Simulation summary

Q: What does r2SCAN+rVV10 give for the reaction Mo(CO)6 → MoC6O6(NH2)* (in which the surface's Si-N bond parts, with what it took from the surface in brackets) at a full inhibitor layer of HCOOH (bound by HCOOH + NH2* → CHO2* + NH3; 4.3 per nm²), less one molecule per cell, on a-Si₃N₄ with 4.3 NH₂/nm² and 4.3 NH/nm² (A = 1.16 nm² per cell) (remark: an unconfirmed saddle; one patch of a glass that a learned potential made; the slab has a lower form)?
A: The reacting O-Si distance at the transition state is 2.18 Å, the reacting C-N distance at the transition state is 1.47 Å and the reacting Si-N distance at the transition state is 1.93 Å.